Calculated properties

According to r2SCAN meta-GGA, YPtAs [P63/mmc] has a mean interband ε2 from 800 to 2500 nm of 22.
At the r2SCAN meta-GGA level, the 197Au Mössbauer spectrum of Rh2AuSn [Fm-3m] shows a quadrupole splitting (Au) of 0.00 mm/s.
According to r2SCAN meta-GGA, Ga2Ru2CaC [P4/mmm] has a computed band gap of 0.0 eV.
At the r2SCAN+rVV10 level, NbRb2Br2Cl4 [I4/mmm] shows a volume of 29 Å³ per atom.